DFT results

Calculations on rhombohedral Ba₂PdLi (space group No. 160) with rVV10+SOC yield an average DOS within approximately ±0.2 eV of the Fermi level of 0.988 states/eV per atom.
Calculations on LuNbO4 (space group Pban) with SevenNet-0 (machine-learned potential) yield a softest optical mode frequency at q = 0 (negative if unstable) of 79.90 cm-1.